{"formula": "cubic Laves phase TiCr₂", "case": "Sb replacing Ti (Sb_Ti), dopant: Sb, 25%", "xc": "PBEsol+DMFT", "largest lasting moment of a d shell in the paramagnet [μB]": 0.154, "largest instantaneous moment of a d shell [μB]": 1.977}
{"formula": "Ag₂MnGeS₄", "sg": "I4̄", "case": "neutral interstitial Cu (Cuᵢ), calculated in a cell of 32 atoms", "xc": "PBEsol+DMFT", "largest lasting moment of a d shell in the paramagnet [μB]": 4.731, "largest instantaneous moment of a d shell [μB]": 4.761}
{"formula": "YMn7O12", "sg": "Im-3", "case": "Pt substituting for Mn (4-fold site), 1 in 14", "xc": "PBEsol+DMFT", "remark": "not the ground state", "largest lasting moment of a d shell in the paramagnet [μB]": 3.970, "largest instantaneous moment of a d shell [μB]": 4.047}
{"formula": "WMo₄N₅", "sg": "P6̄m2", "case": "neutral Mo vacancy (V_Mo) (site 1 of 2), calculated in a cell of 40 atoms", "xc": "PBEsol+DMFT", "largest lasting moment of a d shell in the paramagnet [μB]": 0.150, "largest instantaneous moment of a d shell [μB]": 1.737}
{"formula": "KFeAlH₆", "sg": "C2", "xc": "PBEsol+DMFT", "largest lasting moment of a d shell in the paramagnet [μB]": 0.032, "largest instantaneous moment of a d shell [μB]": 1.298}
{"formula": "MnSi2", "sg": "I4/mmm", "case": "(001) surface, 3.7 Å film", "xc": "PBEsol+DMFT", "largest lasting moment of a d shell in the paramagnet [μB]": 2.122, "largest instantaneous moment of a d shell [μB]": 2.643}
{"formula": "Mn2CoIn", "sg": "F-43m", "xc": "PBEsol+DMFT", "largest lasting moment of a d shell in the paramagnet [μB]": 3.272, "largest instantaneous moment of a d shell [μB]": 3.493}
{"formula": "MgSc₇Rh₂Ag₆", "sg": "I4mm", "xc": "PBEsol+DMFT", "largest lasting moment of a d shell in the paramagnet [μB]": 0.064, "largest instantaneous moment of a d shell [μB]": 1.152, "mass enhancement of the quasiparticles": 1.013}
{"formula": "ZnCoTe₂O₆", "sg": "P2₁/c", "xc": "PBEsol+DMFT", "largest lasting moment of a d shell in the paramagnet [μB]": 2.888, "largest instantaneous moment of a d shell [μB]": 2.910}
{"formula": "YMnFeGe₂ (100) surface", "sg": "I4̄m2", "case": "3.9 Å thick film", "xc": "PBEsol+DMFT", "largest lasting moment of a d shell in the paramagnet [μB]": 3.523, "largest instantaneous moment of a d shell [μB]": 3.670}
{"formula": "CrBr2", "sg": "P42/mnm", "xc": "PBEsol+DMFT", "largest lasting moment of a d shell in the paramagnet [μB]": 4.001, "largest instantaneous moment of a d shell [μB]": 4.062}
{"formula": "CoAg₂Cu₃ (101̄0) surface", "sg": "P3̄m1", "case": "4.6 Å thick film", "xc": "PBEsol+DMFT", "largest lasting moment of a d shell in the paramagnet [μB]": 1.262, "largest instantaneous moment of a d shell [μB]": 1.729, "mass enhancement of the quasiparticles": 3.281}